Computed values

Task: estimate the optB86b-vdW on r2SCAN geometries result for solute Sc atoms in cubic AlMo3 in #223 (chemical potentials bounded by the elemental phases or spontaneous vacancy formation, competing compounds not considered) (remark: the same calculation in r2SCAN missed its lab check; this route is in doubt).
Answer: Q (V_Mo mechanism, equilibrium, Mo-rich, from the most stable site) 6.27 eV and equilibrium activation energy Q for diffusion via Mo vacancies in the Al-rich limit, measured from its lowest-energy site 5.96 eV

Q: What does optB86b-vdW on r2SCAN geometries give for solute In atoms in hexagonal MoP in #187 (chemical potentials bounded by the elemental phases or spontaneous vacancy formation, competing compounds not considered) (remark: the same calculation in r2SCAN missed its lab check; this route is in doubt)?
A: The Q (V_Mo mechanism, equilibrium, Mo-rich, from the most stable site) is 7.85 eV and the equilibrium activation energy Q for diffusion via Mo vacancies in the P-rich limit, measured from its lowest-energy site is 4.43 eV.